DFT results

Formula & Space group & System & Functional & Remark & Result \\
\hline
LaSn & Cmcm & (001) surface, d$_{slab}$ = 13.2 Å & r²SCAN & - & surface energy 0.8 J m-2 \\
La$_{3}$ScZn$_{4}$ & P4/mmm & (110) surface, d$_{slab}$ = 4.9 Å & HSE06 & doubtful: it includes the strain energy of another functional's geometry & surface energy 0.9 J m-2 \\
Ca$_{2}$Ni$_{3}$ZnSi$_{4}$ & C222 & - & HSE06 & - & density of electronic states g(E) within roughly 0.4 eV on either side of the Fermi level 0.329 states/eV per atom \\
MgCd$_{2}$O$_{3}$ & Cc & (010) surface, d$_{slab}$ = 10.4 Å & PET-OMAD-S (machine-learned potential) & - & surface energy 1.1 J m-2 \\
Ag$_{2}$CdGeTe$_{3}$S & P1 & - & PET-OMat-S (machine-learned potential) & - & polycrystalline transverse sound velocity 1.535 km/s; θ$_{D}$^el 164.3 K \\
Na$_{2}$CdTiO$_{4}$ & I$\bar{4}$ & (100) surface, d$_{slab}$ = 12.7 Å & MS-PBEl & - & E$_{vac}$ − E$_{VBM}$ 5.9 eV \\
Ca$_{2}$RhZn$_{3}$ & P6$_{3}$/mmc & (10$\bar{1}$0) surface, d$_{slab}$ = 4.6 Å & HSE06 & - & work function φ 2.5 eV \\
CsLuTe$_{2}$ & R$\bar{3}$m & (11$\bar{2}$0) surface, d$_{slab}$ = 4.4 Å & EV93 & - & theoretical direct band gap 2.432 eV \\
ordered Zr$_{0.25}$Ti$_{0.75}$Sb$_{0.5}$P$_{0.5}$ & P3m1 & neutral Sb-on-P antisite (next to 6 Ti), calculated in a cell of 32 atoms & PBEsol & - & density of electronic states g(E) within roughly 0.4 eV on either side of the Fermi level 0.427 states/eV per atom \\
NiTaO4 & I41md & - & r²SCAN+rVV10 & - & m$_{e}$* 3.19 m0 \\
Sr$_{2}$Ga$_{2}$Ge & C2/m & (001) surface, d$_{slab}$ = 10.5 Å & PBEsol & - & work function φ 2.7 eV \\
In7GaP6Sb2 & Cm & Al substituting for In (site 4 of 5), 1 in 14 & r²SCAN & - & cell parameter a 8.478 angstrom; unit-cell edge length b 8.467 angstrom; lattice constant c 11.92 angstrom; doped-site bond distance d$_{avg}$, averaged over the 4 nearest neighbours 2.474 angstrom; ΔV$_{atom}$/V$_{atom}$ -1.380 % \\
Pb$_{3}$ZnSTe$_{3}$ & Amm2 & - & HSE06 & - & theoretical direct band gap 1.238 eV \\
KYO$_{2}$ & P6$_{3}$/mmc & (11$\bar{2}$0) surface, d$_{slab}$ = 6.9 Å & r²SCAN & - & theoretical direct band gap 2.627 eV \\
Sr$_{2}$WO$_{4}$ & Fmmm & - & AM05 & - & density of electronic states g(E) within roughly 0.4 eV on either side of the Fermi level 0.342 states/eV per atom \\
AuSnSbTe$_{3}$ & P2$_{1}$/m & (010) surface, d$_{slab}$ = 4.3 Å & HSE06 & - & theoretical band gap E$_{g}$ 1.2 eV \\